Simulation summary

With r2SCAN+rVV10, we obtain for an Al atom (in CH3AlCl; bonded to C and Cl, and to 2 O of the surface) of the adsorbed product of the step O-H* + AlMe2Cl → O-AlMeCl* + CH4 on α-cristobalite SiO2(101) with 4.9 single silanols per nm² (coverage 0.61 per nm²) (remark: the product may have lower forms) an Al-C bond distance of 1.94 Å, an Al-Cl bond distance of 2.15 Å, a shortest Al–O bond length to the surface of 1.73 Å, a max. Al-O bond length (adsorbate-substrate) of 1.95 Å and a height above the topmost non-hydrogen atom of the adsorbate-free surface of 0.9 Å.
Calculations on the gas-phase DEA pathway from CH2OH to the fragment anion OH⁻ and its neutral counterpart CH2 (parent molecule: hydroxymethyl radical) with B2GP-PLYP-D3(BJ)//ωB97X-D3(BJ) (remark: not checked against measurements) yield a thermochemical threshold at 0 K of 2.74 eV.